Computed values

Formula & Space group & Case & Method & Remark & Electronic density of states near the Fermi level (within about 0.4 eV) [states/eV per atom] \\
\hline
Ba2AgZn3Sb4 & P-4m2 & Sn substituting for Sb (site 1 of 3), 12.5% Sn & DFT-PBEsol & doubtful & 0.264 \\
Mg6In2Ga & P-62m & Zn substituting for In, 1 in 6 & revTPSS & doubtful & 0.320 \\
Ti4WGe3 & I4/mcm & - & HSE12s & - & 0.447 \\
Ta₂W₃ & #166 & neutral vacant tungsten site (next to 6 Ta and 2 W), 35 atoms per supercell & hybrid DFT (HSE06) & - & 0.426 \\
Ti4PdCo & P2/m & - & DFT (r2SCAN) & - & 0.765 \\
Heusler ScCu₂Ga & - & hafnium substituting for scandium, sublattice concentration 1/8 & DFT-PBEsol & - & 0.317 \\
HfZrTiN₃ & #10 & neutral hafnium-on-zirconium antisite defect, 24 atoms per supercell & DFT-PBEsol & - & 0.340 \\
Hf₂NiSi₂ & #127 & neutral vacant silicon site, 30 atoms per supercell & BEEF-vdW & - & 0.435 \\